Simulation summary

[EAM (force field)] W₃Pd₂ (I4/mmm, tetragonal), (110) biaxial strain, ε = +3% (remark: doubtful: this method may have relaxed the cell to another structure than the given one): energy difference ΔE with respect to the unstrained lattice = -3.812 meV/atom, direction-averaged in-plane stress σ_ip (positive for tension) = -15.70 GPa